First-principles data

an adlayer of CH3O on Si-terminated tetragonal MoSi2(112), 1.24 nm² cell
functional: rev-vdW-DF2
remark: not checked against measurements; the surface itself rearranges; at best metastable in rev-vdW-DF2; may be far too high, as forms that rebuild the surface were set aside
average formation energy per adsorbate at a coverage of 12.1 nm⁻², relative to gas-phase CH₄, H₂O and H₂: 0.70 eV

P adlayer on the Mo(110) surface, simulation cell of 1.12 nm² in the surface plane
functional: RPBE//rev-vdW-DF2
remark: at best metastable in rev-vdW-DF2
average formation energy per adsorbate at a coverage of 16.9 nm⁻², relative to gas-phase PH₃ and H₂: -0.62 eV

Si adlayer on the Ni(111) surface, simulation cell of 0.85 nm² in the surface plane
functional: RPBE//rev-vdW-DF2
remark: not checked against measurements
average formation energy per adsorbate at a coverage of 1.2 nm⁻², relative to gas-phase SiH₄ and H₂: -0.43 eV
average formation energy per adsorbate at a coverage of 11.8 nm⁻², relative to gas-phase SiH₄ and H₂: -0.67 eV
average formation energy per adsorbate at a coverage of 13.0 nm⁻², relative to gas-phase SiH₄ and H₂: -0.61 eV
average formation energy per adsorbate at a coverage of 14.2 nm⁻², relative to gas-phase SiH₄ and H₂: -0.59 eV
average formation energy per adsorbate at a coverage of 18.9 nm⁻², relative to gas-phase SiH₄ and H₂: -0.25 eV

adlayer of NH₂ on the Si-terminated (111) surface of CoSi₂, simulation cell of 1.12 nm² in the surface plane
functional: optB88-vdW//rev-vdW-DF2
remark: not checked against measurements; the surface itself rearranges; at best metastable in rev-vdW-DF2
average formation energy per adsorbate at a coverage of 13.5 nm⁻², relative to gas-phase NH₃ and H₂: -0.35 eV

an adlayer of CHC on Cu(111), 0.9 nm² cell
functional: optB88-vdW//rev-vdW-DF2
remark: at best metastable in rev-vdW-DF2
average formation energy per adsorbate at a coverage of 10.0 nm⁻², relative to gas-phase CH₄ and H₂: 4.29 eV

an adlayer of atomic C on Ni/Si-terminated NiSi(111), 1.16 nm² cell
functional: r2SCAN+rVV10//rev-vdW-DF2
remark: not checked against measurements; the surface itself rearranges
average formation energy per adsorbate at a coverage of 6.9 nm⁻², relative to gas-phase CH₄ and H₂: 2.12 eV
average formation energy per adsorbate at a coverage of 8.6 nm⁻², relative to gas-phase CH₄ and H₂: 2.15 eV
average formation energy per adsorbate at a coverage of 9.5 nm⁻², relative to gas-phase CH₄ and H₂: 2.23 eV
average formation energy per adsorbate at a coverage of 10.4 nm⁻², relative to gas-phase CH₄ and H₂: 2.29 eV

an adlayer of CH3CH(CH3)O on Si/Ti-terminated C54-TiSi2(131) (axes a < b < c), 1.11 nm² cell
functional: rev-vdW-DF2
remark: not checked against measurements; a forced packing, past saturation
average formation energy per adsorbate at a coverage of 6.3 nm⁻², relative to gas-phase CH₄, H₂O and H₂: 1.37 eV

CN/Rh(111), simulation cell of 1.01 nm² in the surface plane
functional: RPBE//rev-vdW-DF2
average formation energy per adsorbate at a coverage of 9.9 nm⁻², relative to gas-phase CH₄, NH₃ and H₂: 3.49 eV
average formation energy per adsorbate at a coverage of 10.9 nm⁻², relative to gas-phase CH₄, NH₃ and H₂: 3.63 eV
average formation energy per adsorbate at a coverage of 12.9 nm⁻², relative to gas-phase CH₄, NH₃ and H₂: 3.91 eV
average formation energy per adsorbate at a coverage of 15.9 nm⁻², relative to gas-phase CH₄, NH₃ and H₂: 4.44 eV